Calculations on Ta2Fe3Co in P63/mmc with MACE-MPA-0 (machine-learned potential) yield a C44 of 47.64 GPa, a Voigt-Reuss-Hill Poisson ratio ν_VRH of 0.351, a polycrystalline P-wave velocity of 4.647 km/s, a polycrystalline shear wave velocity of 2.226 km/s and an elastic Debye temperature θ_D of 316.5 K. Calculations on Mg2AuZn3 in R-3m with SevenNet-0 (machine-learned potential) yield a C44 of 16.80 GPa and a Voigt-Reuss-Hill Poisson ratio ν_VRH of 0.390. Calculations on AgCu2Al4 in I4mm, No. 107 with PET-MAD-S 1.6 (machine-learned potential) yield a C44 of 13.54 GPa, a Voigt-Reuss-Hill Poisson ratio ν_VRH of 0.373, a polycrystalline P-wave velocity of 4.904 km/s, a polycrystalline shear wave velocity of 2.206 km/s and an elastic Debye temperature θ_D of 302.7 K. With MACE-MPA-0 (machine-learned potential), we obtain for Mg2RuIn in P6_3/mmc, No. 194 a C44 of 25.97 GPa, a Voigt-Reuss-Hill Poisson ratio ν_VRH of 0.336, a polycrystalline P-wave velocity of 4.395 km/s, a polycrystalline shear wave velocity of 2.183 km/s and an elastic Debye temperature θ_D of 269.2 K. Calculations on Nb2MoSi in P42/mmc with PET-OMat-S (machine-learned potential) yield a C44 of 81.80 GPa, an ω_max(Γ) of the simulation cell of 300.2 1/cm, a Voigt-Reuss-Hill Poisson ratio ν_VRH of 0.291, a polycrystalline P-wave velocity of 6.373 km/s, a polycrystalline shear wave velocity of 3.458 km/s and an elastic Debye temperature θ_D of 454.8 K. Calculations on CaLaCo4Ge4 in P4/mmm, No. 123 with PET-OMat-S (machine-learned potential) yield a C44 of 67.02 GPa, a Voigt-Reuss-Hill Poisson ratio ν_VRH of 0.261, a polycrystalline P-wave velocity of 4.990 km/s, a polycrystalline shear wave velocity of 2.838 km/s and an elastic Debye temperature θ_D of 366.2 K. Calculations on Ca3AuIn3Ge2 in P-62m, No. 189 with PET-MAD-S 1.6 (machine-learned potential) yield a C44 of 41.59 GPa, a Voigt-Reuss-Hill Poisson ratio ν_VRH of 0.217, a polycrystalline P-wave velocity of 4.095 km/s, a polycrystalline shear wave velocity of 2.462 km/s and an elastic Debye temperature θ_D of 283.0 K. With PET-OMat-S (machine-learned potential), we obtain for Hf3Pt2NiAl3 in P-62m, No. 189 a C44 of 100.5 GPa, a Voigt-Reuss-Hill Poisson ratio ν_VRH of 0.311, a polycrystalline P-wave velocity of 4.535 km/s, a polycrystalline shear wave velocity of 2.375 km/s and an elastic Debye temperature θ_D of 307.7 K.